At the RPA, on RPBE's structures level, the (0001) surface of AgCuPt2 in R-3m (sites: 1) shows an adsorption energy of O in the RPA of 1.38 eV, an adsorption energy of OH in the RPA of 0.79 eV and an adsorption energy of O less that of OH in the RPA of 0.59 eV.